{"compound": "amorphous indium gallium zinc oxide with an atomic ratio of In:Ga:Zn = 1:3:6", "system": "O atom (bonded to 3 Zn; 3.46 Å from the defect) at an O vacancy (charge +2; the missing O was bonded to 1 Ga and 3 Zn; nearest metals Ga at 2.0 Å, Zn at 2.1 Å, Zn at 2.7 Å, Zn at 2.8 Å and Ga at 3.4 Å)", "method": "r2SCAN", "remark": "not checked against measurements; a learned potential made the glass; without the cell's charged background, about 0.2 eV higher per unit of positive charge; with the core hole its sign may differ", "initial-state contribution to the O 1s binding energy shift from the average over O atoms in the defect-free film [eV]": -0.84, "initial-state oxygen 1s core-electron binding energy minus that of the same atom without the defect [eV]": -0.01}